Calculated properties

HSE06 gives Pb4C3Ge (I-42m) a calculated band gap of 0.0 eV. PET-OMAD-S (machine-learned potential) predicts that NiAl (Pmmn) has a bulk modulus of 153 GPa. Experimentally, NiAl (Pm-3m) has a bulk modulus of 166 GPa. r²SCAN+SOC gives Mg2ScAu (F-43m) a density of states within about 0.2 eV of the Fermi level of 0.448 states/eV per atom and a mean Fermi velocity of 3.664 10⁵ m/s. PBEsol predicts that Li2TlInI4 (P2/m) has a volume of 33 Å³ per atom. rVV10 predicts that CaReBr5Cl (P1) (on the lattice of CaMnBr5Cl) has a calculated band gap of 0.7 eV. PET-OMat-S (machine-learned potential) gives BaNa2Mg (Fm-3m) a lowest optical phonon at the zone centre (negative if imaginary) of 87.60 cm⁻¹. r²SCAN+D3(BJ) gives Sr2GaAl (R3m) a density of states within about 0.2 eV of the Fermi level of 0.412 states/eV per atom, a shear modulus (Hill average) of 16.49 GPa, a Young's modulus (Hill average) of 41.05 GPa, an elastic constant C11 of 77.58 GPa, an elastic constant C12 of 11.44 GPa and an elastic constant C13 of 7.50 GPa. BEEF-vdW predicts that TaNi4Ga (F-43m) has a formation energy of -0.2 eV per atom. DD-RSH-CAM gives BaMgTe2 (R3m) a calculated smallest direct gap of 2.519 eV. LDA gives MgGa2PbN4 (I-42m) a volume of 13 Å³ per atom. HSE06 predicts that Cr2Pd (P4/nmm) (at a pressure of 2 GPa) (remark: without LO-TO splitting) has a highest zone-center phonon of 425 cm⁻¹. HSE06 gives Ta5Au (P2/m) a volume of 18 Å³ per atom. AM05 predicts that Hf2TaSi6 (C222) has a formation energy of -0.6 eV per atom. r2SCAN predicts that ReGa (P213) has a volume of 15 Å³ per atom. r2SCAN predicts that Sn8SSe3Te4 (R-3m) (remark: without LO-TO splitting) has a highest zone-center phonon of 144 cm⁻¹. r2SCAN gives ThNCl (P4/nmm) a volume of 20 Å³ per atom.